Calculated properties

Task: estimate the r²SCAN+rVV10 result for Ba2La4As3O2 [No. 139].
Answer: states at the Fermi level per eV per atom of its element (Ba 5d) 0.27, states at the Fermi level per eV per atom of its element (La 5d) 0.52, states at the Fermi level per eV per atom of its element (La 4f) 0.060, states at the Fermi level per eV per atom of its element (As 4s) 0.002, states at the Fermi level per eV per atom of its element (As 4p) 0.033 and states at the Fermi level per eV per atom of its element (O 2p) 0.016

Q: What does r2SCAN meta-GGA give for yttrium iridium antimonide (Y5Ir2Sb) [No. 140]?
A: The states at the Fermi level per eV per atom of its element (Y 4d) is 0.91, the states at the Fermi level per eV per atom of its element (Ir 5d) is 0.33, the states at the Fermi level per eV per atom of its element (Sb 5s) is 0.013 and the states at the Fermi level per eV per atom of its element (Sb 5p) is 0.17.

Q: What does r2SCAN meta-GGA give for Sr2Cu3Ga2 [C2/m]?
A: The states at the Fermi level per eV per atom of its element (Sr 4d) is 0.64, the states at the Fermi level per eV per atom of its element (Cu 3d) is 0.12, the states at the Fermi level per eV per atom of its element (Ga 4s) is 0.024 and the states at the Fermi level per eV per atom of its element (Ga 4p) is 0.68.

Task: estimate the r2SCAN meta-GGA result for the Sr-Pd compound SrPd12 [No. 139].
Answer: states at the Fermi level per eV per atom of its element (Sr 4d) 0.15 and states at the Fermi level per eV per atom of its element (Pd 4d) 1.50

Task: estimate the r2SCAN meta-GGA result for the Mg-In-Ga compound MgIn6Ga [No. 123].
Answer: states at the Fermi level per eV per atom of its element (In 5s) 0.11, states at the Fermi level per eV per atom of its element (In 5p) 0.25, states at the Fermi level per eV per atom of its element (Ga 4s) 0.10 and states at the Fermi level per eV per atom of its element (Ga 4p) 0.23

Task: estimate the r2SCAN meta-GGA result for the Ti-Ir-Sn compound Ti2Ir2Sn [No. 127].
Answer: states at the Fermi level per eV per atom of its element (Ti 3d) 0.24, states at the Fermi level per eV per atom of its element (Ir 5d) 0.083, states at the Fermi level per eV per atom of its element (Sn 5s) 0.030 and states at the Fermi level per eV per atom of its element (Sn 5p) 0.10

Task: estimate the r2SCAN meta-GGA result for the Sc-Mg compound ScMg4 [No. 139].
Answer: states at the Fermi level per eV per atom of its element (Sc 3d) 1.28

Q: What does r2SCAN meta-GGA give for the Ba-Ni-Ga compound BaNi2Ga2 [No. 14]?
A: The states at the Fermi level per eV per atom of its element (Ba 5d) is 0.48, the states at the Fermi level per eV per atom of its element (Ni 3d) is 0.42, the states at the Fermi level per eV per atom of its element (Ga 4s) is 0.046 and the states at the Fermi level per eV per atom of its element (Ga 4p) is 0.45.

Q: What does r2SCAN meta-GGA give for the Sc-Mg-Ag-In compound Sc4MgAgIn2 [No. 166]?
A: The states at the Fermi level per eV per atom of its element (Sc 3d) is 1.39, the states at the Fermi level per eV per atom of its element (Ag 4d) is 0.12, the states at the Fermi level per eV per atom of its element (In 5s) is 0.010 and the states at the Fermi level per eV per atom of its element (In 5p) is 0.070.

Q: What does r2SCAN meta-GGA give for the Ti-Zn-Sn compound TiZnSn [No. 38]?
A: The states at the Fermi level per eV per atom of its element (Ti 3d) is 1.10, the states at the Fermi level per eV per atom of its element (Zn 3d) is 0.011, the states at the Fermi level per eV per atom of its element (Sn 5s) is 0.016 and the states at the Fermi level per eV per atom of its element (Sn 5p) is 0.13.

Task: estimate the r2SCAN meta-GGA result for the Sc-Ag-Al compound ScAg2Al [No. 194].
Answer: states at the Fermi level per eV per atom of its element (Sc 3d) 1.20, states at the Fermi level per eV per atom of its element (Ag 4d) 0.080 and states at the Fermi level per eV per atom of its element (Al 3p) 0.55

Task: estimate the r2SCAN meta-GGA result for the Zr-Au compound Zr4Au3 [No. 139].
Answer: states at the Fermi level per eV per atom of its element (Zr 4d) 0.51 and states at the Fermi level per eV per atom of its element (Au 5d) 0.053